Computed values

compound & space group & system & method & remark & result \\
\hline
cubic LiMgPdSb & #216 & r2SCAN structure & r²SCAN + spin-orbit coupling + Boltzmann transport with a constant mean free path & the same calculation in r2SCAN missed its lab check; the lattice has imaginary phonons at 295 K in one or more functionals & 295 K ordinary Hall coeff. (low field, − for electrons, + for holes) 0.170 ×10⁻¹⁰ m³/C \\
the reaction SiF3CH3* → SiF2CH3* + F* on Si-terminated NiSi2(111) & - & - & rev-vdW-DF2 & this method missed its lab check & activation barrier relative to the adsorbed reactant 1.18 eV; transition-state level on the energy profile, with the gas-phase reactant as zero 0.91 eV \\
polar orthorhombic (Pca21) Hf0.5Zr0.5O2 with Fe on 6.25% of the cation sites and compensating vacancies on 1.56% of the O sites & - & stress-free, one quasi-random Hf15Zr15Fe2O63 cell & GGA-PBEsol & not checked against measurements & Hill-averaged bulk modulus 187 GPa; isotropic aggregate shear modulus, (GV + GR)/2 95 GPa \\
perovskite SrTiO3:Ba (3 Ba_Sr per 4 f.u.) & - & lowest arrangement found, (001) film at +1% biaxial strain, space group Pmm2, pseudocubic axes a ≤ b & GGA-PBEsol & the same calculation in PBEsol on the r2SCAN+rVV10 structure missed its lab check; for one orientation of the dopants & high-frequency dielectric constant along a 5.81; bb component of the electronic dielectric tensor 5.81; clamped-ion dielectric constant in the c direction 6.28 \\
wurtzite GaN & P63mc & Er on Ga's site, neutral, 1e20 defects/cm³, 300 K, relaxation-time approximation & HSE06 (partly with r²SCAN force constants) + T-matrix and Boltzmann transport & the same calculation in r2SCAN missed its lab check; from a small supercell, whose images affect the defect strongly & frequency at which the cumulative κL reaches 50% of its total 2.5 THz; phonon mean free path at 50% cumulative thermal conductivity 140 nm \\
vacancy on an outer site of N in free-standing monolayer WSi2N4 & - & - & HSE06 & not checked against measurements & E_form (neutral, from N2 gas) 5.54 eV \\
clean TiN(100) & - & ordered monolayer of the carboxylic acid C11H5F17O2 (R-COOH → RCOO* + ½ H2, R = 1H,1H,2H,2H-perfluorodecyl), 3.74 molecules per nm², 2 per cell & BEEF-vdW on rev-vdW-DF2 geometries & not checked against measurements & per-molecule reaction energy ΔEr (from the uncoated surface and gaseous reactant, ΔEr < 0 favorable) -2.80 eV; work function of the surface without the monolayer 3.16 eV \\
diamond cubic Si & Fd-3m & interstitial Zr, charge +2, spin 1, about C3v symmetry, nucleus: Zr with 10 Si at 2.52 to 2.85 Å, part of the defect and with the most spin & PBEsol on HSE06 geometries & hardly checked against measurements for such a metal; much of the isotropic part may be the PAW potential's error; the isotropic part is numerically unsure by about 3 MHz; the orbital term is left out, and may be large; the isotropic part lacks core polarization & ⁹¹Zr Fermi contact term A_iso 15.1 MHz \\
BHCl2 adsorbed on Mo(111) & - & - & RPBE//rev-vdW-DF2 & the same calculation in rev-vdW-DF2 missed its lab check & surface binding energy of the adsorbate, Eb (negative if bound) -1.64 eV; energy of formation from HCl(g), BH3(g) and H2(g) -3.25 eV \\
gaseous OSiMe3 & - & name: trimethylsiloxyl radical & ωB97X-D3(BJ) & - & minimum Hirshfeld group charge q(CH3) -0.07 e; most positive Hirshfeld charge on a single CH3 group -0.05 e; Hirshfeld partial charge on silicon 0.43 e; Hirshfeld partial charge on oxygen -0.23 e; Hirshfeld spin population per CH3 group (minimum value) 0.01; maximum Hirshfeld spin on an individual CH3 fragment 0.06 \\
vacancy-compensated Pr-doped Pca2₁ HfO2, Pr on 6.25% of cation sites and vacancies on 1.56% of O sites & - & stress-free, one quasi-random Hf30Pr2O63 cell & GGA-PBEsol & not checked against measurements & Hill-averaged bulk modulus 204 GPa; isotropic aggregate shear modulus, (GV + GR)/2 101 GPa \\
Ta(CH3)(NH)Cl2(a) + H(a) → Ta(NH)Cl2(a) + CH4(a) on an ε-TaN(10-11) slab terminated by N atoms & - & - & rev-vdW-DF2 & this method puts whole depositions too far uphill & reaction energy E_rxn, non-interacting separate adsorbates 0.28 eV \\